Computed values

Compound	System	Method	Remark	Result
Ru-site Mg at the coincidence interface of RuAl(110) on O-terminated α-quartz SiO₂(0001)	most open Ru site substituted (one solute per 1.26 nm²), 10:6 commensurate cells, misorientation 0°, SiO₂ strains 1.1% and -1%	r²SCAN	not checked against measurements; an idealized interface, with no sites tried inside the SiO2; the partner has distorted; may not be fully relaxed; the host has moments that may be an artifact; the interface was relaxed in a higher electronic state	solute segregation energy, referenced to a substitutional site in bulk RuAl (negative values favour segregation) -2.19 eV
Cu_Al at the Σ5 (210)[001] STGB of CsCl-type RuAl	solute swapped for an Al atom 2.1 Å from the plane of the boundary, one per 1.19 nm² of boundary area	r²SCAN	not checked against measurements	solute segregation energy, referenced to a substitutional site in bulk RuAl (negative values favour segregation) -0.33 eV
Ni substituting for Ru at the coincidence interface of RuAl(110) with N-terminated TiN(111)	one solute atom per 1.64 nm², matched at 13:21 surface cells, rotated by 11.3°, TiN strained by 1.7% and -1.2%	GGA-PBEsol	not checked against measurements; an idealized interface, with no sites tried inside the TiN	lowest segregation energy, referenced to a substitutional site in bulk RuAl (negative values favour segregation) -0.41 eV
Mo substituting for Ru at the coincidence interface of RuAl(110) with Si-terminated 3C-SiC(111)	substituting on the most compressed Ru site, one solute atom per 1.64 nm², matched at 13:20 surface cells, rotated by 16.1°, SiC strained by 0.8% and -1.3%	r²SCAN	not checked against measurements; an idealized interface, with no sites tried inside the SiC; the host has moments that may be an artifact	solute segregation energy, referenced to a substitutional site in bulk RuAl (negative values favour segregation) 0.24 eV